Simulation summary

1. perovskite-phase LaScO$_{3}$, (111) film at +2% biaxial strain, space group P21/c, pseudocubic axes a ≤ b ≤ c: r²SCAN+rVV10 (remark: this method missed its lab check; r2SCAN+rVV10 missed a lab check of how strain shifts anatase's soft mode) soft-mode wavenumber along a 157 cm⁻¹, soft TO mode frequency for E ∥ b 157 cm⁻¹, frequency of the soft mode polarized along c 133 cm⁻¹, relative contribution of the soft mode to the lattice dielectric constant along a 0.25, relative contribution of the soft mode to the lattice dielectric constant along b 0.25, fractional soft-mode contribution to ε$_{ion}$ along c 0.54
2. monoclinic HfO2 (space group P21/c), In on Hf's site, net spin 2 μB at charge +1 and 1 μB at charge 0: HISS (remark: the same atoms are lower as another defect) mass-weighted displacement ΔQ between charge states +1 and 0 3.45 amu^½ Å, peak atomic displacement for the +1/0 charge-state pair 0.18 Å
3. amorphous In-Ga-Zn oxide (In:Ga:Zn = 1:4:1), Ga atom (bonded to 5 O at 1.85 to 2.04 Å), defect-free, quenched sample 1: HSE06 on r²SCAN geometries (remark: such values missed their lab check; a learned potential made the glass) C_Q (e²qQ/h) of ⁷¹Ga -20.5 MHz
4. amorphous oxide with a metal composition of In:Ga:Zn = 3:1:1, O atom (bonded to 4 In; 3.41 Å from the defect) at an O vacancy (charge +2; the missing O was bonded to 2 In, 1 Ga and 1 Zn; nearest metals Zn at 2.1 Å, In at 2.5 Å, In at 2.5 Å, Ga at 2.7 Å and In at 3.5 Å): LAK on r²SCAN geometries (remark: such values missed their lab check; a learned potential made the glass; includes a lasting rearrangement of the glass; the sign means little, as η is near 1) C_Q (e²qQ/h) of ¹⁷O -1.68 MHz